Simulation summary

Compound	Case	Method	Remark	Quadrupole coupling C_Q of ⁶⁷Zn [MHz]
a-InZnO (In:Zn = 1:5)	Zn atom (bonded to 4 O at 1.93 to 2.05 Å), pristine, quenched model 5	LAK on r2SCAN geometries	such values missed their lab check; a learned potential made the glass	13.3